We ran rev-vdW-DF2 on cyclo[CH2CH2CH2CHCH]* → cyclo[CH2CH2CHCHCH]* + H* on Ru(10-15) (remark: not checked against measurements) and found that its reaction energy with each species adsorbed separately is -0.46 eV.
When the reaction [C4H9S]* + Hf(OtBu)4 → OtBu* + [C4H9S]Hf(OtBu)3* (Hf(OtBu)4 = tetrakis(tert-butoxo)hafnium) at a full inhibitor layer of butanethiol (bound by BuSH → C4H9S* + ½ H2; 6.1 per nm²) on clean (111) facet of Cu (1.48 nm² of surface per supercell) is calculated with r2SCAN+rVV10 (remark: not checked against measurements; a product has no bond to the surface, and might desorb; a surface atom is drawn up, over an unknown barrier), the adsorbed-product state energy with respect to the isolated reactants is 2.54 eV and the ΔE, separated reactants → separated products is 4.81 eV.
We ran r2SCAN+rVV10 on the reaction Si-Si + HF → Si-F + H-Si of one molecule with one Si-Si bond in amorphous hydrogenated silicon carbide (a-SiC:H) containing 42 at.% hydrogen (Si40C44H60 model) (single representative site, bond length 2.21 Å, nearest neighbors 1 H, 2 C and 1 Si for the attacked Si and 3 C and 1 Si for the leaving Si, whose other bonds lie at 88°, 100° and 115° to the breaking bond) (remark: this method missed its lab check on reaction energies; the glass is a bond-switching model; other bonds change too; the attacked bond doesn't fully break) and found that its ΔE_r with respect to the isolated gas molecule and the empty glass host (exothermic if < 0) is -0.13 eV.
We ran optB88-vdW//rev-vdW-DF2 on the reaction SiH2I2* → SiHI2* + H* on Si-terminated IrSi(011) (axes b < a < c) (remark: not checked against measurements) and found that its reaction energy with each species adsorbed separately is -1.51 eV.
When the reaction IrCl3* + Si* → IrCl2* + SiCl* on Ir(111) is calculated with optB88-vdW//rev-vdW-DF2 (remark: this method puts whole depositions too far uphill; a bond is so stretched that an adsorbate may be little more than its pieces), the reaction energy with each species adsorbed separately is -0.82 eV.
When the reaction Cl* + H* → HCl(g) (recombinative desorption) at neighbouring atoms of two dimers in one row (Si-Cl and Si-H) on otherwise H-covered Si(001)-(2×1) with an in-plane strain of −3.0% (slab model with a 2.22 nm² lateral cell) is calculated with rev-vdW-DF2//r2SCAN+rVV10 (remark: not checked against measurements; a state with two lone dangling bonds may have a lower, spin-polarized form), the ΔE_rxn (separated products) is 3.14 eV, the reaction energy to the adsorbed products, before desorption is 2.79 eV and the desorption energy of the volatile product is 0.35 eV.
When the reaction P (adatom) + Ge (top layer) → P (top layer) + Ge (adatom) (an adatom's exchange into the top layer) on clean Si(001)-2×1 whose outermost atomic layer is Ge (slab model with a 2.36 nm² lateral cell) is calculated with RPBE//r2SCAN+rVV10 (remark: not checked against measurements), the energy change of the reaction is -0.43 eV.
When the loss of one H atom from adsorbed CH3CH to the Mo(110) surface, leaving CH3C* and H* is calculated with rev-vdW-DF2 (remark: not checked against measurements), the reaction energy with each species adsorbed separately is -0.75 eV.
When the reaction HCl* → Cl* + H* on Al-terminated RuAl(100) precovered with 20.5 O per nm² (slab area 1.07 × 10⁻¹⁴ cm² per cell) is calculated with RPBE//rev-vdW-DF2 (remark: not checked against measurements; the surface itself rearranges; the layer rearranges into a lower form than its reference; an adsorbed state may be short-lived; the layer has a lower arrangement that the search missed; may include a further rebuilding of the surface), the reaction energy with each species adsorbed separately is -0.75 eV.
When the reaction SiF3I* → SiF3* + I* on Si-terminated NiSi2(111) is calculated with rev-vdW-DF2 (remark: not checked against measurements), the reaction energy with each species adsorbed separately is -1.04 eV.
We ran r2SCAN+rVV10 on the etch step (*Ge)SiCl3 → *GeCl + SiCl2(g) (SiCl2 leaving; once the site has reacted with 2 HCl) on Cl-terminated Si0.5Ge0.5(100)-(2×1) with one Cl per dimer atom (before its 2.03 and 2.43 Å bonds break, the reacting Si has bonded neighbors Cl at 2.03, 2.03, 2.04 Å and Ge at 2.43 Å, simulation cell area 1.22 nm²) (remark: not checked against measurements; includes the strain of a crowded layer; may include the relief of strain in an etched pit; one random arrangement of the alloy) and found that its reaction energy (to the adsorbed products, before desorption) is 1.49 eV.
We ran r2SCAN+rVV10 on the reaction O-[C3H9Si]* + Ru(acac)3 → O-Ru(acac)2* + [C3H9Si]acac (Ru(acac)3 = tris(acetylacetonato)ruthenium) at a full inhibitor layer of (dimethylamino)trimethylsilane (bound by SiMe3(NMe2) + H* → SiC3H9* + C2H7N; 0.7 per nm²) on methylated a-SiO2 representing SiOCH, with surface densities of 2.8 nm⁻² for Si-CH3 and 1.4 nm⁻² for OH (1.45 nm² of surface per supercell) (remark: not checked against measurements; one patch of a glass that a learned potential made; the slab may have a lower form) and found that its adsorbed-product state energy with respect to the isolated reactants is 1.08 eV and its ΔE, separated reactants → separated products is 2.03 eV.
We ran rev-vdW-DF2//r2SCAN+rVV10 on the reaction [C6H6N]* + MoCl5 → Cl* + [C6H6N]MoCl4 at a full inhibitor layer of aniline (bound by aniline + OH* → C6H6N* + H2O; 4.2 per nm²), less one molecule per cell, on Cu2O(100) with 5.6 bridging OH per 100 Å² (model for the native oxide on copper) (1.43 nm² of surface per supercell) (remark: not checked against measurements) and found that its adsorbed-product state energy with respect to the isolated reactants is -0.49 eV and its ΔE, separated reactants → separated products is -0.43 eV.
We ran r2SCAN+rVV10//rev-vdW-DF2 on the elementary step CH2CC* → CH2* + C2* on Si-terminated RhSi(011) in the MnP structure (b < a < c setting) (remark: not checked against measurements) and found that its reaction energy with each species adsorbed separately is 0.66 eV.
When the reaction cyclo[CH2CH2CH2CHCH]* → cyclo[CH2CH2CHCHCH]* + H* on Si-terminated TiSi(210) (axes b < c < a) is calculated with rev-vdW-DF2 (remark: not checked against measurements), the reaction energy with each species adsorbed separately is 0.43 eV.
We ran r2SCAN+rVV10//rev-vdW-DF2 on the reaction ScBr3* + AlI2* → AlBrI2* + ScBr2* on Al/Sc-terminated Al3Sc(111) (remark: this method puts whole depositions too far uphill) and found that its reaction energy with each species adsorbed separately is 0.75 eV.
We ran rev-vdW-DF2 on cleavage of bromine from surface-bound SiBrI2, with SiI2 and Br both staying adsorbed, on C54-TiSi2(111) terminated by silicon (remark: not checked against measurements) and found that its reaction energy with each species adsorbed separately is -0.07 eV.
We ran optB88-vdW//rev-vdW-DF2 on the reaction CH3CHCH2N(CH3)CH3* → CH3N(CH3)CH2CHCH2* + H* on Ni/Si-terminated NiSi(111) (remark: not checked against measurements) and found that its reaction energy with each species adsorbed separately is -0.11 eV.
When the reaction P=O + HF → P(F)-OH of one molecule with one P=O bond in BPSG dielectric containing three boron and two phosphorus atoms per 14 silicon atoms (represented by Si28B6P4O75) (at one 1.45 Å bond picked as typical, with the attacked P bonded to O at 1.45, O at 1.57, O at 1.57 and O at 1.58 Å, and the double bond's O to P at 1.45 Å, the 1st of 2 such) is calculated with r2SCAN on r2SCAN+rVV10 geometries (remark: the same calculation in r2SCAN+rVV10 missed its lab check on reaction energies; the glass is a bond-switching model), the ΔE_r with respect to the isolated gas molecule and the empty glass host (exothermic if < 0) is -0.07 eV.
We ran ωB97M-V//r2SCAN+rVV10 on the reaction CH3* + H* → CH4(g) (recombinative desorption) at two neighbouring top atoms (B-CH3 and Ga-H) on GaN(0001) surface with spectator H adatoms away from the reaction site (θ(H) = 3/4, in-plane cell area 1.05 nm²) (remark: not checked against measurements) and found that its ΔE_rxn (separated products) is 1.49 eV, its reaction energy to the adsorbed products, before desorption is 1.12 eV and its desorption energy of the volatile product is 0.36 eV.
We ran RPBE//rev-vdW-DF2 on the reaction Al(CH3)3F* → Al(CH3)3* + F* on W(110) (remark: this method puts whole depositions too far uphill; a pose with a barely broken bond is lower) and found that its reaction energy with each species adsorbed separately is -0.04 eV.
When the reaction Al(Me-amd)(CH3)2* → Al(CH3)2* + Me-amd* on Rh(111) (Me-amd: N,N'-dimethylacetamidinate) is calculated with RPBE//rev-vdW-DF2 (remark: this method puts whole depositions too far uphill), the reaction energy with each species adsorbed separately is -0.24 eV.
When the reaction O-H* + ZrCl4 → O-ZrCl3* + HCl on a-HfO2 with an OH site density of 6.7 sites/nm² (1.19 nm² of surface per supercell) is calculated with optB88-vdW//r2SCAN+rVV10 (remark: not checked against measurements; includes a surface proton's move; one patch of a glass that a learned potential made), the adsorbed-product state energy with respect to the isolated reactants is -1.69 eV, the ΔE, separated reactants → separated products is -1.37 eV and the ΔE_des (gaseous product) is 0.32 eV.
We ran optB88-vdW//rev-vdW-DF2 on the splitting of surface-bound Si2Cl6 into 2 surface-bound SiCl3 fragments on silicon-terminated Mo3Si(110) (remark: not checked against measurements) and found that its reaction energy with each species adsorbed separately is -2.00 eV.
We ran RPBE//rev-vdW-DF2 on the reaction Ta((CH3)3CN)(NH3)* → Ta((CH3)3CN)(NH2)* + H* on N-terminated ε-TaN(10-11) (remark: this method puts whole depositions too far uphill) and found that its reaction energy with each species adsorbed separately is -1.70 eV.
When the reaction BC* → B* + C* on Al/Ir-terminated IrAl(110) is calculated with r2SCAN+rVV10//rev-vdW-DF2 (remark: not checked against measurements), the reaction energy with each species adsorbed separately is 0.16 eV.
We ran r2SCAN+rVV10//rev-vdW-DF2 on the reaction Mo(N(CH3)2)4(NH2)* → Mo(HN(CH3)2)(N(CH3)2)3(NH)* on Mo/N-terminated β-Mo2N(001) (remark: this method puts whole depositions too far uphill; may include the slab's own magnetism) and found that its reaction energy with each species adsorbed separately is 0.00 eV.
We ran optB88-vdW//rev-vdW-DF2 on the reaction Ti(cyclo[CCHCHCHCHCH])* → Ti* + cyclo[CCHCHCHCHCH]* on Al-terminated γ-TiAl(110) (remark: this method puts whole depositions too far uphill) and found that its reaction energy with each species adsorbed separately is 1.68 eV.
We ran r2SCAN on r2SCAN+rVV10 geometries on the reaction Si-O + HCl → Si-Cl + H-O of one molecule with one Si-O bond in Si22C22O33H66 supercell representing low-k OSG (SiCOH) with one terminal methyl per Si (a single typical 1.61 Å bond between the attacked Si (bound to 3 O, 1 C) and the leaving O (bound to 2 Si, bond angle 149°)) (remark: the same calculation in r2SCAN+rVV10 missed its lab check on reaction energies; the glass is a bond-switching model) and found that its ΔE_r with respect to the isolated gas molecule and the empty glass host (exothermic if < 0) is 0.69 eV.
When the reaction CHOH* → HCO* + H* on Si-terminated NbSi2(10-12) is calculated with optB88-vdW//rev-vdW-DF2 (remark: not checked against measurements; the surface itself rearranges), the reaction energy with each species adsorbed separately is -0.71 eV.
We ran RPBE//rev-vdW-DF2 on the elementary step *SiF → *F + *Si on the Si-terminated tetragonal MoSi2(112) surface (remark: not checked against measurements; the surface itself rearranges) and found that its reaction energy with each species adsorbed separately is -0.65 eV.
We ran optB88-vdW//rev-vdW-DF2 on the reaction Ta((CH3)3CN)(N(CH3)2)2* → Ta((CH3)3CN)(N(CH3)2)* + N(CH3)2* on Si-terminated TaSi2(10-12) (remark: this method puts whole depositions too far uphill) and found that its reaction energy with each species adsorbed separately is -0.63 eV.